LAK on r2SCAN geometries predicts that a Zn atom (bonded to 4 O; 3.74 Å from the defect) at interstitial H (charge +1; as a hydroxyl; nearest metals Zn at 2.2 Å, Zn at 2.4 Å, Zn at 2.4 Å, Zn at 2.5 Å and Zn at 3.2 Å) in amorphous In-Ga-Zn oxide (In:Ga:Zn = 2:1:3) (remark: such values missed their lab check; a learned potential made the glass; includes a lasting rearrangement of the glass) has a ⁶⁷Zn NMR quadrupolar coupling parameter C_Q of 17.2 MHz.
HSE06 on r2SCAN geometries gives a Zn atom (neighbours O at 1.93, 1.94 and 1.95 Å; H at 1.68 Å; nearest metal Ga at 2.82 Å; 1.68 Å from the defect) at an O vacancy with one H 2.1 Å away (charge -1; as H on metal; the missing O was bonded to 1 Ga and 2 Zn; the metals nearest to the vacant site are Ga at 1.4 Å, Zn at 1.7 Å, Zn at 1.7 Å, Zn at 2.9 Å and Ga at 3.2 Å) in amorphous Ga-Zn oxide (Ga:Zn = 1:5) (remark: such values missed their lab check; a learned potential made the glass; metals trap two of the electrons, and in HSE06 such forms are almost never as stable as charge +1) a ⁶⁷Zn NMR quadrupolar coupling parameter C_Q of 10.8 MHz and a quadrupole asymmetry parameter η of 0.71.
r2SCAN gives a Zn atom (bonded to 4 O; 2.62 Å from the defect) at interstitial H (charge +1; as a hydroxyl; nearest metals Zn at 2.5 Å, In at 2.6 Å, Zn at 2.6 Å, Zn at 2.6 Å and In at 3.0 Å) in amorphous indium zinc oxide with an atomic In:Zn ratio of 1:2 (remark: such values missed their lab check; a learned potential made the glass; includes a lasting rearrangement of the glass) a ⁶⁷Zn NMR quadrupolar coupling parameter C_Q of 19.5 MHz and a quadrupole asymmetry parameter η of 0.47.
LAK on r2SCAN geometries gives a Zn atom (bonded to 4 O; 3.85 Å from the defect) at an O vacancy (charge +2; the missing O was bonded to 1 Ga and 2 Zn; nearest metals Zn at 2.1 Å, Zn at 2.1 Å, Ga at 2.5 Å, Zn at 2.9 Å and Zn at 3.3 Å) in amorphous gallium zinc oxide with an atomic Ga:Zn ratio of 1:2 (remark: such values missed their lab check; a learned potential made the glass; includes a lasting rearrangement of the glass) a ⁶⁷Zn NMR quadrupolar coupling parameter C_Q of 26.3 MHz.
r2SCAN gives a Zn atom (bonded to 4 O; 3.07 Å from the defect) at an O vacancy (charge 0; the missing O was bonded to 2 Ga and 1 Zn; nearest metals Ga at 1.4 Å, Zn at 1.8 Å, Ga at 2.0 Å, Zn at 3.1 Å and Zn at 3.2 Å) in amorphous Ga-Zn oxide (Ga:Zn = 1:1) (remark: such values missed their lab check; a learned potential made the glass) a ⁶⁷Zn NMR quadrupolar coupling parameter C_Q of 21.1 MHz and a quadrupole asymmetry parameter η of 0.68.
LAK on r2SCAN geometries predicts that a Zn atom (bonded to 5 O; to 4 O without the defect; 2.31 Å from the defect) at interstitial H (charge +1; as a hydroxyl; nearest metals Zn at 2.3 Å, Zn at 2.3 Å, Zn at 2.6 Å, In at 2.6 Å and In at 2.8 Å) in amorphous indium zinc oxide with an atomic In:Zn ratio of 1:1 (remark: such values missed their lab check; a learned potential made the glass) has a ⁶⁷Zn NMR quadrupolar coupling parameter C_Q of -22.5 MHz.
r2SCAN predicts that a Zn atom (bonded to 3 O; to 4 O without the defect; 2.67 Å from the defect) at an O vacancy holding one H (charge +1; as H on metal; the missing O was bonded to 4 Zn; nearest metals Zn at 1.9 Å, Zn at 2.0 Å, Zn at 2.1 Å, Zn at 2.7 Å and Zn at 3.4 Å) in amorphous In-Zn oxide (In:Zn = 1:3) (remark: such values missed their lab check; a learned potential made the glass; the sign means little, as η is near 1) has a ⁶⁷Zn NMR quadrupolar coupling parameter C_Q of 51.6 MHz and a quadrupole asymmetry parameter η of 0.95.
r2SCAN gives a Zn atom (bonded to 3 O; to 4 O without the defect; 2.08 Å from the defect) at an O vacancy (charge 0; the missing O was bonded to 1 Ga and 3 Zn; nearest metals Ga at 1.6 Å, Zn at 1.6 Å, Zn at 2.1 Å, Zn at 2.4 Å and Ga at 3.4 Å) in a-InGaZnO (In:Ga:Zn = 1:3:6) (remark: such values missed their lab check; a learned potential made the glass) a ⁶⁷Zn NMR quadrupolar coupling parameter C_Q of 37.6 MHz and a quadrupole asymmetry parameter η of 0.58.
r2SCAN predicts that a Zn atom (bonded to 4 O; 3.07 Å from the defect) at an O vacancy holding two H (charge +2; as one H on metal and a hydroxyl; the missing O was bonded to 2 In and 2 Zn; nearest metals In at 1.9 Å, Zn at 2.1 Å, Zn at 2.2 Å, Ga at 3.1 Å and In at 3.2 Å) in amorphous In-Ga-Zn oxide (In:Ga:Zn = 1:1:4) (remark: such values missed their lab check; a learned potential made the glass) has a ⁶⁷Zn NMR quadrupolar coupling parameter C_Q of 15.7 MHz and a quadrupole asymmetry parameter η of 0.66.
LAK on r2SCAN geometries gives a Zn atom (bonded to 4 O at 1.93 to 2.05 Å) in amorphous indium zinc oxide with an atomic In:Zn ratio of 1:5 (defect-free, quenched sample 3) (remark: such values missed their lab check; a learned potential made the glass) a ⁶⁷Zn NMR quadrupolar coupling parameter C_Q of -26.6 MHz.
LAK on r2SCAN geometries predicts that a Zn atom (bonded to 4 O at 1.88 to 2.08 Å) in a-InGaZnO (In:Ga:Zn = 1:4:1) (defect-free, quenched sample 6) (remark: such values missed their lab check; a learned potential made the glass) has a ⁶⁷Zn NMR quadrupolar coupling parameter C_Q of -26.1 MHz.
LAK on r2SCAN geometries gives a Zn atom (neighbours O at 1.90, 2.01 and 2.03 Å; H at 1.57 Å; nearest metal Zn at 2.79 Å; 1.57 Å from the defect) at an O vacancy with one H 3.2 Å away (charge -1; as H on metal; the missing O was bonded to 1 In, 1 Ga and 2 Zn; the metals nearest to the vacant site are Ga at 1.5 Å, In at 1.9 Å, Zn at 2.2 Å, In at 3.0 Å and In at 3.6 Å) in amorphous In-Ga-Zn oxide (In:Ga:Zn = 2:1:2) (remark: such values missed their lab check; a learned potential made the glass; metals trap two of the electrons, and in HSE06 such forms are almost never as stable as charge +1) a ⁶⁷Zn NMR quadrupolar coupling parameter C_Q of 30.0 MHz and a quadrupole asymmetry parameter η of 0.14.
LAK on r2SCAN geometries gives a Zn atom (bonded to 3 O; to 4 O without the defect; 2.69 Å from the defect) at an O vacancy (charge 0; the missing O was bonded to 2 Ga and 1 Zn; nearest metals Ga at 1.2 Å, Ga at 1.5 Å, Zn at 2.7 Å, Ga at 3.5 Å and Zn at 3.6 Å) in amorphous gallium zinc oxide with an atomic Ga:Zn ratio of 2:1 (remark: such values missed their lab check; a learned potential made the glass; includes a lasting rearrangement of the glass) a ⁶⁷Zn NMR quadrupolar coupling parameter C_Q of 50.5 MHz.
HSE06 on r2SCAN geometries gives a Zn atom (bonded to 5 O; to 6 O without the defect; 2.72 Å from the defect) at an O vacancy (charge 0; the missing O was bonded to 2 In and 2 Zn; nearest metals In at 1.6 Å, In at 1.9 Å, Zn at 2.3 Å, Zn at 2.7 Å and Zn at 2.9 Å) in a-InGaZnO (In:Ga:Zn = 5:1:6) (remark: such values missed their lab check; a learned potential made the glass) a ⁶⁷Zn NMR quadrupolar coupling parameter C_Q of -22.2 MHz.
LAK on r2SCAN geometries gives a Zn atom (bonded to 5 O at 1.97 to 2.19 Å) in amorphous indium zinc oxide with an atomic In:Zn ratio of 2:1 (defect-free, quenched sample 5) (remark: such values missed their lab check; a learned potential made the glass; the sign means little, as η is near 1) a ⁶⁷Zn NMR quadrupolar coupling parameter C_Q of -14.8 MHz.
r2SCAN with semicore states predicts that a Zn atom (bonded to 3 O at 1.88 to 2.00 Å) in amorphous Ga-Zn oxide (Ga:Zn = 5:1) (defect-free, quenched sample 6) (remark: such values missed their lab check; a learned potential made the glass) has a ⁶⁷Zn NMR quadrupolar coupling parameter C_Q of 39.2 MHz.
r2SCAN predicts that a Zn atom (bonded to 6 O; 3.62 Å from the defect) at an O vacancy (charge 0; the missing O was bonded to 2 In and 2 Zn; nearest metals Zn at 1.4 Å, Zn at 1.5 Å, In at 2.4 Å, In at 2.6 Å and Zn at 3.6 Å) in a-InGaZnO (In:Ga:Zn = 3:1:1) (remark: such values missed their lab check; a learned potential made the glass; the sign means little, as η is near 1) has a ⁶⁷Zn NMR quadrupolar coupling parameter C_Q of 16.3 MHz and a quadrupole asymmetry parameter η of 0.93.